Computed values

When Na6ZnGa2 [C2/m] is calculated with r2SCAN+D3(BJ) (remark: doubtful: it includes the strain energy of another functional's geometry), the ΔE_f is 0.0 eV/atom.
When PdNiGe2 [Pmc21] is calculated with DFT (PBEsol), the ΔE_f is -0.4 eV/atom.
When a sheet of Sb2Se3 [Pnma] (1 layer) is calculated with PET-MAD-S 1.6 (machine-learned potential) (remark: doubtful: it includes the strain energy of another functional's geometry), the ΔE_f is -0.2 eV/atom.
We ran DFT (PBEsol) on monoclinic Sc2Ga2SiO8 [C2/m, #12] and found that its ΔE_f is -2.6 eV/atom.
We ran r2SCAN meta-GGA on monoclinic CdHg5S6 [Pm, #6] (remark: doubtful: it includes the strain energy of another functional's geometry) and found that its ΔE_f is -0.3 eV/atom.
We ran rVV10 on rock-salt ScC [Fm-3m] and found that its ΔE_f is -0.3 eV/atom.
We ran DFT-LDA on WTi5C6 [C2/m] and found that its ΔE_f is -0.8 eV/atom.
When a sheet of Sn3GeTe4Se4 is calculated with DFT-LDA, the ΔE_f is -0.1 eV/atom.
When monoclinic Sc2InN3 [P2_1/m, #11] is calculated with DFT-LDA, the ΔE_f is -1.8 eV/atom.
When Zr2InC MAX phase [P6_3/mmc, #194] is calculated with SevenNet-l3i5 (machine-learned potential), the ΔE_f is -0.7 eV/atom.
When tetragonal Mg2ZnAs2P4 [P-42m, #111] is calculated with r2SCAN meta-GGA, the ΔE_f is -0.1 eV/atom.
When tetragonal Cs2PdBr4 [P4/mmm, #123] is calculated with r2SCAN meta-GGA, the ΔE_f is -1.5 eV/atom.
When rhombohedral ordered Cd0.5Zn0.5O [R3m, #160] is calculated with DFT (PBEsol), the ΔE_f is -1.2 eV/atom.
When monoclinic ordered GaAs0.6Sb0.4 [Cm, #8] is calculated with PET-MAD-S 1.6 (machine-learned potential), the ΔE_f is -0.3 eV/atom.
We ran PBE+D3(BJ) on 1T-TiTe2 [P-3m1, #164] and found that its ΔE_f is -0.7 eV/atom. In the lab, TiTe2 (P-3m1) shows a formation enthalpy of -50.9 kcal/mol.
We ran DFT (PBE) on orthorhombic FeCoB2 [Pmn2_1, #31] (remark: doubtful: it includes the strain energy of another functional's geometry) and found that its ΔE_f is -0.4 eV/atom.
When hexagonal ReSTe [P6_3mc, #186] is calculated with DFT (PBE) (remark: doubtful: it includes the strain energy of another functional's geometry), the ΔE_f is 0.0 eV/atom.
We ran AM05 on cubic Na3Bi (remark: doubtful: it includes the strain energy of another functional's geometry) and found that its ΔE_f is -0.3 eV/atom. Experiment gives Na3Bi (hexagonal, P63/mmc) a formation enthalpy of -0.493 eV/atom (298 K).
When rhombohedral Y2LuScO6 [R3, #146] is calculated with DFT (PBE) (remark: doubtful: it includes the strain energy of another functional's geometry), the ΔE_f is -3.5 eV/atom.
We ran optB86b-vdW on a freestanding sheet of rhombohedral GeSb2Te4 [R3m, #160] (number of layers: 1) (remark: doubtful: it includes the strain energy of another functional's geometry) and found that its ΔE_f is -0.1 eV/atom.
We ran PET-MAD-S 1.6+D3(BJ) (machine-learned potential) on tetragonal ordered InAs0.8Sb0.2 [I-4m2, #119] and found that its ΔE_f is -0.3 eV/atom.
We ran DFT-LDA on monoclinic ordered W0.5Mo0.5O3 [Pm, #6] (remark: doubtful: it includes the strain energy of another functional's geometry) and found that its ΔE_f is -2.3 eV/atom.
When monoclinic Cd8SeSTe6 [Cm, #8] is calculated with r2SCAN+D4 (remark: doubtful: it includes the strain energy of another functional's geometry), the ΔE_f is -0.6 eV/atom.
We ran PET-MAD-S 1.6 (machine-learned potential) on ZrMoWN3 [Cmc21] and found that its ΔE_f is -0.8 eV/atom.
We ran PET-OMat-S (machine-learned potential) on ZrSnS2Se2 [P2/m] (remark: doubtful: it includes the strain energy of another functional's geometry) and found that its ΔE_f is -0.8 eV/atom.
We ran DFT-LDA on monoclinic GaAl5P6 [C2/m, #12] (remark: doubtful: it includes the strain energy of another functional's geometry) and found that its ΔE_f is -0.3 eV/atom.
When Be3ZnS2Te2 [R3m] is calculated with vdW-DF-cx (remark: doubtful: it includes the strain energy of another functional's geometry), the ΔE_f is -0.6 eV/atom.
We ran r2SCAN meta-GGA on a freestanding sheet of ordered Sc2Se0.5S2.5 (remark: doubtful: it includes the strain energy of another functional's geometry) and found that its ΔE_f is -2.0 eV/atom.
When orthorhombic RhCo2Ni [Pmm2, #25] is calculated with AM05 (remark: doubtful: it includes the strain energy of another functional's geometry), the ΔE_f is 0.1 eV/atom.
We ran DFT (PBEsol) on orthorhombic ordered TiSi0.5Ge0.5 [Cmmm, #65] and found that its ΔE_f is -0.6 eV/atom.
When Zn4TeSSe2 [Cm] is calculated with r2SCAN meta-GGA, the ΔE_f is -0.8 eV/atom.
When WSiC2 [P3m1] is calculated with SCAN (remark: doubtful: it includes the strain energy of another functional's geometry), the ΔE_f is 0.2 eV/atom.